With TASK on r²SCAN geometries, we obtain for GaN (P63mc) with Ge on 1.39% of the Ga sites (6.1×10²⁰ cm⁻³) (periodic array of neutral dopants, at the undoped r2SCAN lattice, no spin-orbit coupling) (remark: the same calculation in HSE06 missed its lab check) a calculated change in the band gap (undoped host with as many electrons in jellium) of -0.024 eV, a rise of the absorption edge (undoped host with as many electrons in jellium) of 1.050 eV, an optical effective mass (undoped host with as many electrons in jellium) of 0.362 m_e and a unscreened plasma energy (undoped host with as many electrons in jellium) of 1.53 eV.
With HSE06, we obtain for the carbon self-interstitial complexed with the carbon self-interstitial in diamond (C) (charge +1, spin 1/2, about C2h symmetry, nucleus: C with 3 C at 1.33 to 1.35 Å, part of the defect and with the most spin, mean of 2 alike) a principal ¹³C hyperfine value (smallest in size) of -15.2 MHz, a principal ¹³C hyperfine value (middle in size) of -19.5 MHz, a principal ¹³C hyperfine value (largest in size) of 91.7 MHz and a core-polarization part of the isotropic ¹³C hyperfine coupling of -41.5 MHz.